[HSE] B₈SbAs₅P₂ [Pm]: calculated minimum direct band gap = 1.66 eV, calculated energy gap including spin-orbit interaction = 1.60 eV